crystal, symmetry, theory, result
Ca2P2Se6, P21/c, r²SCAN, K/G 1.90; longitudinal sound velocity 3.77 km s⁻¹; transverse sound velocity 2.10 km s⁻¹; average acoustic velocity 2.33 km s⁻¹; characteristic Debye temperature Θ 237 K; theoretical minimum κL 0.51 W m-1 K-1
Sr4Ca4Mn7TiO24, Cm, r2SCAN+U, μ0M 0.081 T
Ba2MnTeSe2, "Pnma, orthorhombic", r2SCAN+rVV10, splitting between the top valence band and the next same-spin band 0.14 eV
CsNpOsO6, "Imma, orthorhombic", r²SCAN, largest magnetic moment from the spin density integrated over an atomic sphere 1.04 Bohr magnetons; avg. spin splitting (VBM − 1 eV to VBM) 0.049 eV; mean spin splitting ⟨ΔEs⟩ of the empty bands (lowest 1 eV) 0.074 eV; energy difference E_non-AM − EAM between the most stable non-altermagnetic and altermagnetic orders 0.9 meV per magnetic atom
NaCuBr4, P21/c, HSE06, theoretical minimum direct energy gap 0.99 eV; theoretical band gap in the presence of spin-orbit coupling 0.93 eV
Y4ScMg, "P4/mmm, tetragonal", r²SCAN, mean atoms-in-molecules (AIM) charge on Sc -0.67 e; mean atoms-in-molecules (AIM) charge on Mg -0.94 e
Ca5Ge2Si, "I4/mcm, tetragonal", r²SCAN, formation enthalpy -0.66 eV/atom
K5AsS4Br2, Amm2, HSE06, theoretical minimum direct energy gap 3.39 eV; theoretical band gap in the presence of spin-orbit coupling 3.39 eV
Cu2MgCr4S8, "R-3m, rhombohedral", r²SCAN, theoretical minimum direct energy gap 0.82 eV
CuIn2SeS3, "P1, triclinic", r²SCAN, DOS at EF 0.50 per eV per atom
Cs3Nd2BiSe6, C2/m, r2SCAN+rVV10, density-of-states mass of conduction electrons 1.3 m_0; effective density of states in the conduction band at 300 K 3.8e+19 cm⁻³; energy offset of the second conduction band from the first 0.33 eV; effective hole mass 1.6 m_0; valence band DOS mass 5.2 m_0; valence band effective density of states Nv at 300 K 3e+20 cm⁻³
HfTiMnRu, F-43m, r²SCAN, V/N 15.3 Å^3/atom